DFT results

[LDA on r2SCAN+rVV10 geometries] short-circuited Al(111)/wurtzite Al₀.₆₇Sc₀.₃₃N(0001)/Al(111) capacitor, 8 cation planes thick, ordered alloy with zigzag chains of the rarer cation, fcc Al strained to fit the film, abrupt single-domain model, with 1/3 H added for each outermost cation at its top interface (remark: not checked against measurements; an electrode reconstructed): change in mean electron barrier of both interfaces on polarization reversal (P_up − P_down) = -0.22 eV, up-polarity energy with respect to down polarity = -0.01 J/m2
[RPBE on r2SCAN+rVV10 geometries] shorted capacitor of wurtzite Al0.67Sc0.33N (0001) on Ti-ended TiN(111) and under Al(111), 8 cation planes thick, ordered alloy with zigzag chains of the rarer cation, rock-salt TiN and fcc Al strained to fit the film, abrupt single-domain model (remark: not checked against measurements; the bottom electrode is strained by up to 5.6%; an electrode reconstructed): change in mean electron barrier of both interfaces on polarization reversal (P_up − P_down) = -0.58 eV, up-polarity energy with respect to down polarity = -0.45 J/m2
[PBEsol on r2SCAN+rVV10 geometries] short-circuited W(110)/Hf₀.₅Zr₀.₅O₂(001)/W(110) capacitor with a polar Pca2_1 film, 8 cation layers thick, ordered alloy, bcc W strained to match the film, abrupt single-domain model, polarization referenced to cubic fluorite, 1/2 O added per outermost cation at the top interface (remark: not checked against measurements): change in mean electron barrier of both interfaces on polarization reversal (P_up − P_down) = -0.28 eV, up-polarity energy with respect to down polarity = -0.08 J/m2
[RPBE on r2SCAN+rVV10 geometries] short-circuited Ru(0001)/Hf₀.₅Zr₀.₅O₂(111)/Ru(0001) capacitor with a polar Pca2_1 film, 6 cation planes thick, ordered alloy, hcp Ru strained to fit the film, abrupt single-domain model, polarization counted from cubic fluorite, with 1/2 O added for each outermost cation at its top interface (remark: not checked against measurements): change in mean electron barrier of both interfaces on polarization reversal (P_up − P_down) = -0.02 eV, up-polarity energy with respect to down polarity = -0.46 J/m2
[TASK on r2SCAN+rVV10 geometries] TiN/Al₀.₆₇Sc₀.₃₃N/TiN stack in short circuit ((0001)-oriented wurtzite film, Ti-terminated (111) electrodes), 8 cation planes thick, ordered alloy with zigzag chains of the rarer cation, rock-salt TiN strained to fit the film, abrupt single-domain model, with 1/3 N removed for each outermost cation at its top interface (remark: not checked against measurements; the electrode is strained by up to 5.6%): change in mean electron barrier of both interfaces on polarization reversal (P_up − P_down) = -0.55 eV
[r2SCAN+rVV10] a shorted capacitor of polar (Pca21) Hf0.5Zr0.5O2 (001) between Ti-ended TiN(111) electrodes, 8 cation planes thick, ordered alloy, rock-salt TiN strained to fit the film, abrupt single-domain model, polarization counted from cubic fluorite, with 1/2 O removed for each outermost cation at its top interface (remark: not checked against measurements): change in mean electron barrier of both interfaces on polarization reversal (P_up − P_down) = -0.03 eV, up-polarity energy with respect to down polarity = -0.03 J/m2, first-order offset voltage applied to the top electrode to make P_up and P_down equally stable = 0.03 V
[RPBE on r2SCAN+rVV10 geometries] short-circuited Mo(110)/Hf₀.₅Zr₀.₅O₂(001)/Mo(110) capacitor with a polar Pca2_1 film, 8 cation planes thick, ordered alloy, bcc Mo strained to fit the film, abrupt single-domain model, polarization counted from cubic fluorite, with 1/2 O added and 1/2 H added for each outermost cation at its top interface (remark: not checked against measurements): change in mean electron barrier of both interfaces on polarization reversal (P_up − P_down) = -0.06 eV, up-polarity energy with respect to down polarity = 0.06 J/m2
[r2SCAN+rVV10] shorted TiC/BaTiO₃/TiC ferroelectric capacitor (tetragonal P4mm film, all layers (001)-oriented), 16 cation planes thick, ending in TiO2 below and BaO above, rock-salt TiC strained to fit the film, abrupt single-domain model (remark: not checked against measurements; the electrode is strained by up to 8.2%; sensitive to the k-mesh; carriers spilled into the film in r2SCAN+rVV10, so barriers and fields reflect a pinned band edge, not the interface): change in mean electron barrier of both interfaces on polarization reversal (P_up − P_down) = 0.68 eV
[LDA on r2SCAN+rVV10 geometries] PbTiO₃(001) thin-film capacitor (polar tetragonal P4mm phase) with Ir-terminated IrAl(001) electrodes at zero bias (short circuit), 16 cation planes thick, ending in TiO2 below and PbO above, CsCl-type IrAl strained to fit the film, abrupt single-domain model (remark: not checked against measurements; the electrode is strained by up to 8.3%; carriers spilled into the film in r2SCAN+rVV10, so barriers and fields reflect a pinned band edge, not the interface): change in mean electron barrier of both interfaces on polarization reversal (P_up − P_down) = 0.41 eV
[PBEsol on r2SCAN+rVV10 geometries] PbTiO₃(001) thin-film capacitor (polar tetragonal P4mm phase) with Rh-terminated RhAl(001) electrodes at zero bias (short circuit), 16 cation planes thick, ending in TiO2 below and PbO above, CsCl-type RhAl strained to fit the film, abrupt single-domain model (remark: not checked against measurements; the electrode is strained by up to 7.8%; carriers spilled into the film in r2SCAN+rVV10, so barriers and fields reflect a pinned band edge, not the interface): change in mean electron barrier of both interfaces on polarization reversal (P_up − P_down) = 0.50 eV
[r2SCAN+rVV10] a shorted capacitor of wurtzite Al0.67Sc0.33N (0001) between Mo(110) electrodes, 8 cation planes thick, ordered alloy with zigzag chains of the rarer cation, bcc Mo strained to fit the film, abrupt single-domain model, with 1 N added for each outermost cation at its top interface (remark: not checked against measurements; an electrode reconstructed): change in mean electron barrier of both interfaces on polarization reversal (P_up − P_down) = -0.13 eV, up-polarity energy with respect to down polarity = -1.93 J/m2, first-order offset voltage applied to the top electrode to make P_up and P_down equally stable = 0.90 V
[PBEsol on r2SCAN+rVV10 geometries] a shorted capacitor of wurtzite Al0.67Sc0.33N (0001) between Pt(111) electrodes, 8 cation planes thick, ordered alloy with zigzag chains of the rarer cation, fcc Pt strained to fit the film, abrupt single-domain model, with 1/3 N removed and 1/3 O added for each outermost cation at its top interface (remark: not checked against measurements): change in mean electron barrier of both interfaces on polarization reversal (P_up − P_down) = -0.44 eV, up-polarity energy with respect to down polarity = -0.04 J/m2
[RPBE on r2SCAN+rVV10 geometries] T-phase (P4mm) BaTiO₃ (001) layer between two grounded Ir (001) contacts, 16 cation planes thick, ending in TiO2 below and BaO above, fcc Ir strained to fit the film, abrupt single-domain model (remark: not checked against measurements; carriers spilled into the film in r2SCAN+rVV10, so barriers and fields reflect a pinned band edge, not the interface): change in mean electron barrier of both interfaces on polarization reversal (P_up − P_down) = 0.74 eV
[TASK on r2SCAN+rVV10 geometries] T-phase (P4mm) PbTiO₃ (001) layer between two grounded Pt (001) contacts, 17 cation planes thick, ending in PbO, fcc Pt strained to fit the film, single domain, with Ba in place of all the outermost cations at its top interface (remark: not checked against measurements; carriers spilled into the film in r2SCAN+rVV10, so barriers and fields reflect a pinned band edge, not the interface; an interface reacted): change in mean electron barrier of both interfaces on polarization reversal (P_up − P_down) = -0.79 eV
[PBEsol on r2SCAN+rVV10 geometries] shorted capacitor of wurtzite Al0.67Sc0.33N (0001) on Pt(111) and under Al(111), 8 cation planes thick, ordered alloy with zigzag chains of the rarer cation, fcc Pt and fcc Al strained to fit the film, abrupt single-domain model (remark: not checked against measurements; an electrode reconstructed): change in mean electron barrier of both interfaces on polarization reversal (P_up − P_down) = -0.30 eV, up-polarity energy with respect to down polarity = 2.04 J/m2
[RPBE on r2SCAN+rVV10 geometries] BaTiO₃(001) thin-film capacitor (polar tetragonal P4mm phase) with Ru-terminated RuAl(001) electrodes at zero bias (short circuit), 16 cation planes thick, ending in TiO2 below and BaO above, CsCl-type RuAl strained to fit the film, abrupt single-domain model (remark: not checked against measurements; the electrode is strained by up to 5.9%; carriers spilled into the film in r2SCAN+rVV10, so barriers and fields reflect a pinned band edge, not the interface): change in mean electron barrier of both interfaces on polarization reversal (P_up − P_down) = 0.26 eV
[TASK on r2SCAN+rVV10 geometries] tetragonal (P4mm) PbTiO₃(001) sandwiched between RuO₂-terminated SrRuO₃(001) electrodes under short-circuit conditions, 17 cation planes thick, ending in PbO, cubic perovskite SrRuO3 strained to fit the film, abrupt single-domain model, with Sr in place of all the outermost cations at its top interface (remark: not checked against measurements; carriers spilled into the film in r2SCAN+rVV10, so barriers and fields reflect a pinned band edge, not the interface; sensitive to spin; a band edge is near the Fermi level in r2SCAN+rVV10, so carriers may spill into the film): change in mean electron barrier of both interfaces on polarization reversal (P_up − P_down) = -0.54 eV
[r2SCAN+rVV10] T-phase (P4mm) PbTiO₃ (001) layer between two grounded V (001) contacts, 16 cation planes thick, ending in TiO2 below and PbO above, bcc V strained to fit the film, abrupt single-domain model (remark: not checked against measurements; the electrode is strained by up to 7.9%; carriers spilled into the film in r2SCAN+rVV10, so barriers and fields reflect a pinned band edge, not the interface; sensitive to the k-mesh): change in mean electron barrier of both interfaces on polarization reversal (P_up − P_down) = 0.14 eV
[LDA on r2SCAN+rVV10 geometries] shorted TiC/KNbO₃/TiC ferroelectric capacitor (tetragonal P4mm film, all layers (001)-oriented), 16 cation planes thick, ending in NbO2 below and KO above, rock-salt TiC strained to fit the film, abrupt single-domain model (remark: not checked against measurements; the electrode is strained by up to 8.1%; sensitive to the k-mesh; carriers spilled into the film in r2SCAN+rVV10, so barriers and fields reflect a pinned band edge, not the interface): change in mean electron barrier of both interfaces on polarization reversal (P_up − P_down) = -0.05 eV